First-principles data

According to DFT (r2SCAN), hexagonal MoRe₂Os₅C₂ (P6̄m2, hexagonal) has a calculated density of 19.11 g/cc, an energy relative to competing phases of 69 meV/atom, an atomisation energy per atom of 7.68 eV atom⁻¹ and a total density of states (TDOS) at EF of 0.44 per eV per atom.

At the r²SCAN+rVV10 level, triclinic AgTiNbO₅ (P1̄, triclinic) shows a formation enthalpy of -2.57 eV atom⁻¹.

At the r²SCAN+rVV10 level, tetragonal Ge₇S₁₂F₄ (P4̄, tetragonal) shows a formation enthalpy of -0.86 eV atom⁻¹.

According to DFT (r2SCAN), monoclinic FeF₄ (P2₁/c, monoclinic) has a calculated minimum direct band gap of 1.84 eV.

At the DFT (r2SCAN) level, rhombohedral Er₂Mn₃Ru₄B₆ (R3̄m, rhombohedral) (remark: 4f moments left out) shows a maximum atomic magnetic moment μ_max of 3.80 μB, a saturation magnetisation μ_0M_s of 0.00 T, a spin polarization ratio at the Fermi energy (absolute value) of 0.00 % and a lowest energy among non-FM spin configurations, referenced to FM of -92 meV per magnetic atom.

According to DFT (r2SCAN), a (110)-oriented surface of monoclinic Na₃BO₃ (P2₁/c, monoclinic) (remark: perhaps lowered by a distortion) has a surface energy σ of 0.60 J/m2.

At the hybrid DFT (HSE06) level, tetragonal Li₃CuTe₂ (P4̄m2, tetragonal) shows a calculated bandgap of 2.60 eV.

According to r²SCAN+U, orthorhombic VO₂ (Pmn2₁, orthorhombic) has a maximum atomic magnetic moment μ_max of 0.82 μB, a saturation magnetisation μ_0M_s of 0.39 T and a lowest energy among non-FM spin configurations, referenced to FM of 3.7 meV per magnetic atom.

According to DFT (r2SCAN), ThSiO4 (I41/amd) has a modulus of rigidity of 61 GPa and a Young's modulus of 164 GPa.

According to r²SCAN+rVV10, orthorhombic Ag₂TiSnO₆ (Cmmm, orthorhombic) has a maximum atomic magnetic moment μ_max of 0.29 μB, a saturation magnetisation μ_0M_s of 0.00 T, a spin polarization ratio at the Fermi energy (absolute value) of 0.00 % and a lowest energy among non-FM spin configurations, referenced to FM of -21 meV per magnetic atom.

In the lab, FeV2O4 (Fd-3m) shows a saturation moment per atom of 0.151 μB (spinel). According to HSE06+D3, cubic FeV₂O₄ has a magnetic moment of 0.00 μ_B/atom.

At the hybrid DFT (HSE06) level, tetragonal AgBe₂InTe₄ (I4̄, tetragonal) shows a calculated minimum direct band gap of 1.66 eV.

At the DFT (r2SCAN) level, orthorhombic TiIr₂O₆ (Cmmm, orthorhombic) (remark: the magnetic order is undecided) shows a magnetic moment of 0.05 μ_B/atom.

According to r²SCAN+rVV10, Cu3SnO5 (P21) has a magnetic moment of 0.00 μ_B/atom.

According to r²SCAN+rVV10, AlAsO4 (P3121) has a modulus of rigidity of 27 GPa and a Young's modulus of 65 GPa.

According to hybrid DFT (HSE06), Ti2GeO6 (P42/mnm) has a V/N of 10.0 Å³/atom.

According to hybrid DFT (HSE06), cubic NaCaAs (F4̄3m, cubic) has a magnetic moment of 0.00 μ_B/atom.

At the DFT (r2SCAN) level, orthorhombic Mo₃GaC₂ (Pmm2, orthorhombic) shows a calculated bandgap of 0.00 eV.

At the DFT (r2SCAN) level, Ta2Ir5Si (P4/mmm) shows a V/N of 15.3 Å³/atom.

At the r²SCAN+rVV10 level, YZr2Te3 (Cm) shows a V/N of 25.6 Å³/atom.

At the DFT (r2SCAN) level, orthorhombic YFe₂Co₂Cu (Amm2, orthorhombic) shows a magnetic moment of 1.38 μ_B/atom.

At the DFT (r2SCAN) level, NbFeSb (F-43m) shows a magnetic moment of 0.00 μ_B/atom.

At the DFT (r2SCAN) level, tetragonal FeInTeO₆ (P4̄2₁m, tetragonal) shows a calculated density of 6.29 g/cc, an energy relative to competing phases of 23 meV/atom and an atomisation energy per atom of 4.41 eV atom⁻¹.

According to DFT (r2SCAN), rhombohedral Ta₂Ni₈Cu₂Zn₅Al₃ (R3m, rhombohedral) has an energy relative to competing phases of 28 meV/atom and a total density of states (TDOS) at EF of 0.43 per eV per atom.